{"compound": "ordered Hf0.8Zr0.2Co", "space_group": "P4/mmm", "method": "r²SCAN", "shear modulus of elasticity [GPa]": 81.4, "Young's modulus of elasticity [GPa]": 206, "Poisson ratio": 0.27, "ρ_calc [g/cc]": 11.4, "inverse volume compressibility [GPa]": 148, "universal anisotropic index": 0.01}
{"compound": "Zn2Ga3Al6 intermetallic", "space_group": "R-3m", "method": "r²SCAN", "shear modulus of elasticity [GPa]": 20.2, "Young's modulus of elasticity [GPa]": 55.9, "Poisson ratio": 0.38, "ρ_calc [g/cc]": 4.73, "inverse volume compressibility [GPa]": 80.3, "universal anisotropic index": 0.06}
{"compound": "ZnGaAlTe4 (zinc gallium aluminum telluride)", "space_group": "I-4", "method": "r2SCAN+rVV10", "shear modulus of elasticity [GPa]": 22.6, "Young's modulus of elasticity [GPa]": 56.5, "Poisson ratio": 0.25, "ρ_calc [g/cc]": 5.27, "inverse volume compressibility [GPa]": 37.1, "universal anisotropic index": 0.76}
{"compound": "ZrMo2Al4 intermetallic", "space_group": "I4/mmm", "method": "r²SCAN", "shear modulus of elasticity [GPa]": 89.6, "Young's modulus of elasticity [GPa]": 226, "Poisson ratio": 0.26, "ρ_calc [g/cc]": 5.66, "inverse volume compressibility [GPa]": 158, "universal anisotropic index": 0.63}
{"compound": "KSmS2 (potassium samarium sulfide)", "space_group": "R-3m", "method": "r2SCAN+rVV10", "shear modulus of elasticity [GPa]": 30.5, "Young's modulus of elasticity [GPa]": 75.3, "Poisson ratio": 0.24, "ρ_calc [g/cc]": 3.96, "inverse volume compressibility [GPa]": 46.9, "universal anisotropic index": 0.55}
{"compound": "TlNiCo3O8 (thallium nickel cobalt oxide)", "space_group": "C2/m", "method": "r2SCAN+U", "shear modulus of elasticity [GPa]": 55.4, "Young's modulus of elasticity [GPa]": 141, "Poisson ratio": 0.27, "ρ_calc [g/cc]": 6.24, "inverse volume compressibility [GPa]": 95.1, "universal anisotropic index": 2.6}
{"compound": "C14H28Co3N6O20P4", "space_group": "P-1", "method": "r2SCAN+rVV10", "shear modulus of elasticity [GPa]": 14.3, "Young's modulus of elasticity [GPa]": 36.7, "Poisson ratio": 0.28, "ρ_calc [g/cc]": 2.21, "inverse volume compressibility [GPa]": 21.1, "universal anisotropic index": 4.4}
{"compound": "PdPt3S8 (palladium platinum sulfide)", "space_group": "R-3m", "method": "r2SCAN+rVV10", "shear modulus of elasticity [GPa]": 24.8, "Young's modulus of elasticity [GPa]": 63.2, "Poisson ratio": 0.28, "ρ_calc [g/cc]": 6.64, "inverse volume compressibility [GPa]": 32.7, "universal anisotropic index": 6.7}
{"compound": "CsLiS", "space_group": "P4/nmm", "method": "r2SCAN+rVV10", "shear modulus of elasticity [GPa]": 17.0, "Young's modulus of elasticity [GPa]": 41.9, "Poisson ratio": 0.23, "ρ_calc [g/cc]": 3.75, "inverse volume compressibility [GPa]": 26.0, "universal anisotropic index": 0.70}
{"compound": "Ta2CrMn8Al", "space_group": "Cm", "method": "r²SCAN", "shear modulus of elasticity [GPa]": 87.1, "Young's modulus of elasticity [GPa]": 194, "Poisson ratio": 0.11, "ρ_calc [g/cc]": 8.70, "inverse volume compressibility [GPa]": 83.1, "universal anisotropic index": 0.08}
{"compound": "Ba3Mn2O6 (barium manganese oxide)", "space_group": "I4/mmm", "method": "r2SCAN+U", "shear modulus of elasticity [GPa]": 51.7, "Young's modulus of elasticity [GPa]": 133, "Poisson ratio": 0.29, "ρ_calc [g/cc]": 6.05, "inverse volume compressibility [GPa]": 104, "universal anisotropic index": 0.58}
{"compound": "Sr3MgIn intermetallic", "space_group": "Cmcm", "method": "r²SCAN", "shear modulus of elasticity [GPa]": 14.4, "Young's modulus of elasticity [GPa]": 35.0, "Poisson ratio": 0.21, "ρ_calc [g/cc]": 3.44, "inverse volume compressibility [GPa]": 20.5, "universal anisotropic index": 0.75}
{"compound": "ScRhCu2 intermetallic", "space_group": "P4/mmm", "method": "r²SCAN", "shear modulus of elasticity [GPa]": 63.5, "Young's modulus of elasticity [GPa]": 167, "Poisson ratio": 0.32, "ρ_calc [g/cc]": 8.19, "inverse volume compressibility [GPa]": 151, "universal anisotropic index": 0.49}
{"compound": "ordered SrSn0.5Ge0.5", "space_group": "P2_1/m", "method": "r²SCAN", "shear modulus of elasticity [GPa]": 26.6, "Young's modulus of elasticity [GPa]": 65.0, "Poisson ratio": 0.22, "ρ_calc [g/cc]": 4.78, "inverse volume compressibility [GPa]": 38.8, "universal anisotropic index": 0.20}
{"compound": "ordered Ba0.25Sr0.75Au", "space_group": "Im-3m", "method": "r²SCAN", "shear modulus of elasticity [GPa]": 18.2, "Young's modulus of elasticity [GPa]": 47.6, "Poisson ratio": 0.31, "ρ_calc [g/cc]": 8.62, "inverse volume compressibility [GPa]": 41.7, "universal anisotropic index": 0.04}
{"compound": "Na3GaSe3 (sodium gallium selenide)", "space_group": "P2_1/c", "method": "r2SCAN+rVV10", "shear modulus of elasticity [GPa]": 10.2, "Young's modulus of elasticity [GPa]": 27.0, "Poisson ratio": 0.32, "ρ_calc [g/cc]": 3.59, "inverse volume compressibility [GPa]": 24.9, "universal anisotropic index": 0.80}